{"formula": "Ag2PdAl", "sg": "P3m1", "case": "at 2.5 GPa", "xc": "LDA", "DOS within ~0.2 eV of E_F [states/eV per atom]": 0.324}
{"formula": "CoPt3GeSi3", "sg": "Pm", "case": "-0.75% uniaxial strain along [100]", "xc": "revPBE", "DOS within ~0.2 eV of E_F [states/eV per atom]": 0.304}
{"formula": "orthorhombic C₂CoCu", "sg": "Amm2, No. 38", "xc": "LDA", "DOS within ~0.2 eV of E_F [states/eV per atom]": 0.750, "mean carrier speed at the Fermi energy [10⁵ m/s]": 2.087, "degree of spin polarisation around E_F [%]": -30.43, "max. atomic spin moment m_s [Bohr magnetons]": 0.697}
{"formula": "Se₄Y₃", "case": "two-dimensional structure", "xc": "rSCAN", "DOS within ~0.2 eV of E_F [states/eV per atom]": 0.248}